PBEsol on HSE06 geometries run on monoclinic HfO2 (space group P21/c), C on O's site next to C on O's site, charge -1, spin 1/2, on the O site with 4 Hf at a mean 2.20 Å and the O site with 3 Hf at a mean 2.08 Å, about C1 symmetry, nucleus: Hf with 6 O at 2.10 to 2.20 Å and 1 C at 2.35 Å, 2.93 Å from the atom with the most spin (remark: hardly checked against measurements for such a metal; the orbital term is left out, and may be large; the isotropic part lacks core polarization) finished: isotropic ¹⁷⁷Hf hyperfine coupling a = 72.9 MHz, axial ¹⁷⁷Hf hyperfine coupling b (A∥ = a + 2b) = 5.83 MHz